Computed values

compound & space group & system & theory & remark & result \\
\hline
Mo$_2$SbS$_2$ & No. 11 & - & r2SCAN & - & electronic DOS in a window of about ±0.2 eV centered on the Fermi energy 0.301 states/eV per atom \\
Be2Zn3S4Se & R3m & +0.8% uniaxial strain along [11-20] & PET-MAD-S 1.6 (machine-learned potential) & - & elastic strain energy 0.384 meV/atom; axial stress under uniaxial loading (tensile positive) 0.851 GPa \\
CsTlCl$_3$ (cesium thallium trichloride) & No. 225 & -1% uniaxial strain along [110] & rSCAN & - & volume per atom 34.6 Å³ per atom \\
BaSrPb2O6 & Imm2 & - & PBEsol & - & calculated smallest direct gap 0.372 eV \\
Ge$_3$Si$_3$N$_8$ & No. 146 & +1.5% uniaxial strain along [0001], other dimensions held & PBE0@PBE & - & calculated smallest direct gap 4.975 eV \\
Ta$_2$NbPO$_{10}$ & No. 6 & - & PET-OMat-S (machine-learned potential) & - & volume per atom 13.4 Å³ per atom \\
CdGe$_2$HfO$_5$ & No. 156 & - & rev-vdW-DF2 & - & crystal density 6.420 g/cc; ⟨d$_{NN}$⟩ 2.101 Å; lattice parameter along the a axis 3.299 Å; unit cell dimension c 14.16 Å; average Cd-site bond length (3 nearest neighbors) 2.086 Å \\
Be$_3$Zn$_3$SSe$_5$ & No. 156 & - & PBEsol & - & volume per atom 19.1 Å³ per atom \\
GeSn$_2$N$_4$ & No. 6 & - & r2SCAN & doubtful: it includes the strain energy of another functional's geometry & formation energy 0.14 eV/atom \\
La4Se3S2O2 & Amm2 & - & PBE & - & lattice parameter along the a axis 9.826 Å; length of lattice vector b 4.196 Å; unit cell dimension c 13.82 Å; crystal density 5.180 g/cc; ⟨d$_{NN}$⟩ 2.565 Å; shortest S–X distance (X in the first shell) 2.627 Å \\
CaGa$_4$O$_7$ & No. 15 & - & PBE & - & calculated smallest direct gap 2.535 eV \\
ZrO$_2$ (zirconium dioxide) & No. 137 & +1.2% uniaxial strain along [110] & PBEsol & - & ⟨ε$_⊥$⟩ -0.231 % \\
Mo$_4$S$_4$Se$_3$Te & No. 6 & - & r²SCAN+rVV10 & - & average Mo-site bond length (6 nearest neighbors) 2.492 Å \\
ZrS$_2$ (zirconium disulfide) & - & 2D sheet, +1.2% uniaxial strain in its plane, at right angles to a shortest lattice vector & LDA & without LO-TO splitting & highest phonon wavenumber at q = 0 (without LO–TO splitting) 346 1/cm \\
Al$_4$P$_2$AsSb & No. 8 & - & PET-MAD-S 1.6 (machine-learned potential) & - & lowest q = 0 optical phonon frequency ν$_{opt}$ (minus sign if imaginary) 69.86 1/cm \\
SiO2 & C2/c & -1.6% uniaxial strain along [001] & PW91 & doubtful & hole eff. mass (directional harmonic avg.) 2.748 m_0 \\
La2Ge & P63/mmc & on the lattice of Ca2Ge & PBEsol & - & electronic DOS in a window of about ±0.2 eV centered on the Fermi energy 1.169 states/eV per atom \\
TiWCN & No. 156 & -2% uniaxial strain along [0001] & PBEsol & - & ⟨ε$_⊥$⟩ 0.275 % \\
PbSi$_2$Ge$_3$ & No. 119 & Imm2 order & PW91 & - & electronic DOS in a window of about ±0.4 eV centered on the Fermi energy 0.130 states/eV per atom \\
Li$_3$AuI$_4$ & No. 139 & - & PET-MAD-S 1.6 (machine-learned potential) & - & single-crystal elastic constant C44 9.99 GPa; isotropic Poisson ratio (VRH) 0.298; longitudinal sound velocity v$_l$ (polycrystalline) 2.782 km/s; polycrystalline transverse sound velocity 1.493 km/s; Debye temperature Θ$_D$ from the average sound velocity 164.5 K \\
K3Sb & P63/mmc & at 1.5 GPa & vdW-DF-cx & without LO-TO splitting & highest phonon wavenumber at q = 0 (without LO–TO splitting) 155 1/cm \\
LaNd3Mn4O12 & Pm & - & PBE+U & - & formation energy -2.98 eV/atom \\
Ag$_2$InN$_2$I & No. 119 & +1% biaxial strain in the (001) plane & PBE & - & calculated band gap 0.00 eV \\
ZnO (zinc oxide) & No. 136 & +1% biaxial strain in the (001) plane & PET-OMAD-S (machine-learned potential) & - & elastic strain energy 1.013 meV/atom; average in-plane stress (tensile positive) 1.329 GPa \\